First-principles data

According to LAK, Th4N2Bi2SO (space group #21) has an E_mix (ref. Th2NBiO and Th2NBiS, both I-4m2) of -21.54 meV per atom.